Calculated properties

Compound & Symmetry & Theory & Result \\
\hline
MgGeN2 & P3m1 & PBEsol+D3 & second-order elastic constant C$_{44}$ 46.00 GPa; Hill-averaged Poisson ratio 0.287; polycrystalline longitudinal sound velocity 7.149 km/s; polycrystalline shear wave velocity 3.905 km/s; θ$_{D}$ from the mean sound velocity 565.3 K \\
NiRuZrSi$_{2}$ & I-4m2 & SevenNet-0 (machine-learned potential) & second-order elastic constant C$_{44}$ 42.52 GPa \\
NbTaAgLiO$_{6}$ & R3 & DFT-r2SCAN & second-order elastic constant C$_{44}$ 39.88 GPa; maximum zone-centre vibrational frequency of the computational cell 904.3 1/cm; mixing energy relative to Li$_{2}$TaNbO$_{6}$ and Ag$_{2}$TaNbO$_{6}$ in the R3 structure 24.96 meV/atom; Hill-averaged Poisson ratio 0.299; polycrystalline longitudinal sound velocity 5.201 km/s; polycrystalline shear wave velocity 2.783 km/s \\
Al$_{4}$Ga$_{4}$N$_{4}$As$_{3}$P & R3m & MACE-MPA-0 (machine-learned potential) & second-order elastic constant C$_{44}$ 32.18 GPa; maximum zone-centre vibrational frequency of the computational cell 602.3 1/cm; mixing energy relative to GaAlNP and GaAlNAs in the R3m structure 5.107 meV/atom \\